W3O8 in Cmmm was studied in r²SCAN+U, where its total spin magnetic moment with spin-orbit coupling equals 1.94 μB per formula unit. Ta6V5Ru in Immm was studied in r2SCAN meta-GGA, where its total spin magnetic moment with spin-orbit coupling equals 0.34 μB per formula unit. Within r2SCAN meta-GGA, Pt4Sc4Y5 in I4/m is found to have a total spin magnetic moment with spin-orbit coupling of 1.02 μB per formula unit. Within r2SCAN meta-GGA, Au6SrBa12 in Im-3 is found to have a total spin magnetic moment with spin-orbit coupling of 0.63 μB per formula unit. Within r²SCAN+U, MgMn2SnO6 in R3 is found to have a total spin magnetic moment with spin-orbit coupling of 8.00 μB per formula unit. Y5IrIn4 in P4/mmm was studied in r2SCAN meta-GGA, where its total spin magnetic moment with spin-orbit coupling equals 0.22 μB per formula unit. AuY2Si2 in C2/m was studied in r2SCAN meta-GGA, where its total spin magnetic moment with spin-orbit coupling equals 0.65 μB per formula unit. Within r2SCAN meta-GGA, Sc4GaBiO in Cmcm is found to have a total spin magnetic moment with spin-orbit coupling of 1.65 μB per formula unit. Within r2SCAN meta-GGA, Ti5Ga2Sb in I4/mcm is found to have a total spin magnetic moment with spin-orbit coupling of 1.98 μB per formula unit. IrBa6P in P-31m was studied in r²SCAN+rVV10, where its total spin magnetic moment with spin-orbit coupling equals 0.97 μB per formula unit. La3GeSb in Cmcm was studied in r²SCAN+rVV10, where its total spin magnetic moment with spin-orbit coupling equals 1.00 μB per formula unit. Within r²SCAN+U, monophosphate tungsten bronze W5O19P2 in P21/c is found to have a total spin magnetic moment with spin-orbit coupling of 1.81 μB per formula unit. Within r²SCAN+rVV10, C30H18CuN2O8Re2S10 in P-1 is found to have a total spin magnetic moment with spin-orbit coupling of 0.99 μB per formula unit. Within r2SCAN meta-GGA, Hf5Cu3 in P4/mmm is found to have a total spin magnetic moment with spin-orbit coupling of 0.29 μB per formula unit. Within r2SCAN meta-GGA, AuNi6Sc12 in Im-3 is found to have a total spin magnetic moment with spin-orbit coupling of 2.81 μB per formula unit. Ni5Sb in Cmmm was studied in r2SCAN meta-GGA, where its total spin magnetic moment with spin-orbit coupling equals 1.26 μB per formula unit. Within r2SCAN meta-GGA, Hf2Ir3Sn2 in R3m is found to have a total spin magnetic moment with spin-orbit coupling of 0.83 μB per formula unit. Ga2Ni9Te in P4/mmm was studied in r2SCAN meta-GGA, where its total spin magnetic moment with spin-orbit coupling equals 1.74 μB per formula unit. Cs2InW3O12 in R-3m was studied in r2SCAN meta-GGA, where its total spin magnetic moment with spin-orbit coupling equals 1.00 μB per formula unit. Within r²SCAN+rVV10, In2Ba7SbN2 in Cmmm is found to have a total spin magnetic moment with spin-orbit coupling of 0.80 μB per formula unit. Within r²SCAN+rVV10, VSb in Pmma is found to have a total spin magnetic moment with spin-orbit coupling of 0.09 μB per formula unit. SnAl2Sr3O9 in P-3m1 was studied in r2SCAN meta-GGA, where its total spin magnetic moment with spin-orbit coupling equals 2.00 μB per formula unit. Mo2V6Ta in C2/m was studied in r2SCAN meta-GGA, where its total spin magnetic moment with spin-orbit coupling equals 1.72 μB per formula unit. Within r²SCAN+U, V6PbO11 in C2/m is found to have a total spin magnetic moment with spin-orbit coupling of 9.99 μB per formula unit.